First-principles data

Within r²SCAN, tin on the gallium site near the interface of a-HfO2 on a-InGaZnO4 (at a depth of 6.2 Å in amorphous InGaZnO4 from interface 1) (remark: one site in one model; shallow levels aren't counted) is found to have a stable charge state across the a-InGaZnO4 band gap of 1 e.
Within HISS, an O vacancy near the interface of amorphous SiO2 on amorphous InGaZnO4 (model 2) (2.3 Å into the amorphous InGaZnO4 from interface 1, at a site bonded to 1 Ga + 1 In + 1 Zn) (remark: one site in one model; shallow levels aren't counted; the defect moves or rebonds away from this site; a lower structure may be missing) is found to have a stable charge state across the a-InGaZnO4 band gap of 2 e.
Within r²SCAN, gallium on the aluminum site near the interface of a-Al2O3 on a-InGaZnO4 (z = 1.8 Å into a-Al2O3 (z = 0 at interface 1), bonding neighbors: 4 O) (remark: one site in one model; shallow levels aren't counted) is found to have a stable charge state across the a-InGaZnO4 band gap of 0.00 e.